At the r2SCAN level, HfZrCoSi2 in C2/m shows a states at the Fermi level per eV per atom of its element (Hf 5d) of 0.49, a states at the Fermi level per eV per atom of its element (Zr 4d) of 0.48, a states at the Fermi level per eV per atom of its element (Co 3d) of 0.51 and a states at the Fermi level per eV per atom of its element (Si 3p) of 0.10.